Simulation summary

Task: estimate the vdW-DF2 result for Y2RuF2 (I4/mmm, #139).
Answer: D(E) averaged from about 0.2 eV below to about 0.2 eV above EF 0.217 states/eV per atom

Task: estimate the HSEsol+SOC result for a (0001)-oriented surface of In2Se (P63/mmc, #194) (thickness t = 22.5 Å).
Answer: work function 3.5 eV